DFT results

Crystal, Space group, Functional, Result
PdCuSn4, I4/mcm, DFT (r2SCAN), volume 21.3 Å³/atom
PuNiIr, Imma, DFT (r2SCAN), Drude plasma frequency 2.99 eV; root-mean-square Fermi velocity 2.22 ×10⁵ m/s; interconnect figure of merit ρλ 14.2 ×10⁻¹⁶ Ω m²; plasma frequency along the direction where it is lowest 2.78 eV; largest principal plasma frequency 3.20 eV; ρλ product along the best axis 13.4 ×10⁻¹⁶ Ω m²
Ca3AgZn3, C2/m, DFT (r2SCAN), optical reflectivity R at 450 nm 68 %; optical reflectivity R at 550 nm 71 %; optical reflectivity R at 633 nm 74 %; optical reflectivity R at 650 nm 74 %
Mg6NiCrO8, P4/mmm, r2SCAN+U, calculated band gap Eg 0.00 eV
ScHfRuIr, F-43m, DFT (r2SCAN), single-crystal elastic constant C11 347 GPa; single-crystal elastic constant C12 120 GPa; single-crystal elastic constant C44 89.6 GPa
ScAu2In2, Pmmn, DFT (r2SCAN), main component Vzz of the EFG tensor at Sc -1.83 ×10²¹ V/m²; η of the EFG at Sc 0.75; size of the Sc NMR quadrupolar coupling CQ 9.74 MHz; position of the highest-frequency peak in the scandium NQR spectrum 1.96 MHz
NBrCl, P-1, r2SCAN + spin-orbit coupling, VB spin splitting 0.00 meV; valence-band spin-splitting coefficient α 0.00 eV Å; conduction-band spin splitting Δc 0.00 meV; conduction-band spin-splitting coefficient α 0.00 eV Å
MgRh4Si6, I-42m, DFT (r2SCAN), "resistivity × MFP, worst axis 113 ×10⁻¹⁶ Ω m²"